Simulation summary

With PET-OMat-S (machine-learned potential), we obtain for the (010) facet of Fe₄MnNi₂Pt (space group Cm) (6.8 Å thick layer) a surface energy σ of 2.13 J/m². With optB88-vdW, we obtain for the (100) facet of AuHfTa (space group P4/nmm) (6.9 Å thick layer) (remark: doubtful: it includes the strain energy of another functional's geometry) a surface energy σ of 2.35 J/m².